Computed values

half-Heusler MgPdSb in No. 216 by DFT-r2SCAN → ρ(300 K) 10.3 μΩ·cm
NbTaC2 in No. 166 by DFT-r2SCAN → ρ(300 K) 24.1 μΩ·cm
TiWN in Imma by DFT-PBEsol → ρ(300 K) 27.9 μΩ·cm
La3O2S in P-3m1 by DFT-PBEsol → ρ(300 K) 23.2 μΩ·cm
Ba2Cd2In in No. 71 by DFT-PBEsol → ρ(300 K) 90.2 μΩ·cm
Ba2MgSbO6 in No. 225 by DFT-PBEsol (remark: doubtful) → ρ(300 K) 52.5 μΩ·cm
Ti5MoSi2 in No. 115 by DFT-r2SCAN (remark: doubtful) → ρ(300 K) 127.9 μΩ·cm
HfWGaC in P-3m1 by DFT-PBEsol → ρ(300 K) 37.4 μΩ·cm
TaAg3Zn2 in No. 123 by DFT-r2SCAN → ρ(300 K) 11.2 μΩ·cm
Mg2ScPd3 in No. 123 by DFT-r2SCAN → ρ(300 K) 7.6 μΩ·cm
LaAuGa2Al4 in No. 123 by DFT-r2SCAN → ρ(300 K) 29.8 μΩ·cm
Ca3YAl8 in No. 156 by DFT-PBEsol → ρ(300 K) 24.9 μΩ·cm
Cu6InSn in No. 187 by DFT-r2SCAN → ρ(300 K) 7.0 μΩ·cm
Y4AuZn2Al in No. 166 by DFT-r2SCAN → ρ(300 K) 46.1 μΩ·cm
NiSnTe2 in R-3m by DFT-PBEsol → ρ(300 K) 16.1 μΩ·cm
W2IrPt in No. 123 by DFT-r2SCAN → ρ(300 K) 20.5 μΩ·cm